Simulation summary

La$_2$RhAu (R3m) by r²SCAN → resistivity times mean free path, ρλ (in the basal plane) 30.40 10⁻¹⁶ Ω m², resistivity times mean free path, ρλ (along c) 30.71 10⁻¹⁶ Ω m²
ZnCdSb$_2$P$_2$ (P1) by HSEsol (remark: doubtful: it includes the strain energy of another functional's geometry) → energy of mixing from CdSbP and ZnSbP in the C2 structure 8.200 meV/atom
Ba$_4$CaTe$_5$ (I4/mmm), +0.8% biaxial strain in the (110) plane by HSE06 → volume 42.3 Å³ per atom
ZrPd$_2$Cu (I4/mmm) by PBEsol → lowest optical phonon at the zone centre (negative if imaginary) 140.5 cm⁻¹, resistivity from phonons at 300 K (in the basal plane) 10.08 μΩ cm, resistivity from phonons at 300 K (along c) 10.42 μΩ cm, electron-phonon coupling constant λ 0.172, electrons' mean free path at 300 K 14.23 nm
Sr2HgO3 (R-3m) by PBEsol → computed smallest direct gap 2.614 eV
BaCu$_2$O$_4$ (I4$_1$/a) by PBEsol → elastic constant C33 263.2 GPa, elastic constant C44 31.03 GPa, Poisson's ratio (Hill average) 0.372, longitudinal speed of sound in a polycrystal 5.105 km/s, transverse speed of sound in a polycrystal 2.305 km/s, elastic Debye temperature 328.5 K
GaTeCl (P21/m) by rVV10 → lowest optical phonon at the zone centre (negative if imaginary) 50.49 cm⁻¹
BaPtGaSn$_2$ (Fmm2) by AM05 → density of states within about 0.4 eV of the Fermi level 0.358 states/eV per atom